Calculated properties

MoO$_2$(NH)Br$_2$ adsorbed on the Mo/N-terminated (001) surface of β-Mo$_2$N | rev-vdW-DF2 (remark: some starts fell apart, so it may be short-lived) | minimum Mo-Mo bond length between adsorbate and surface: 2.87 Å | d(Br_ads–Mo_surf), shortest: 2.59 Å | d(N_ads–Mo_surf), shortest: 1.96 Å | d(O_ads–Mo_surf), shortest: 1.93 Å | longest Mo–Br bond in the adsorbed species: 2.87 Å | d_Mo–N of the adsorbed species: 1.92 Å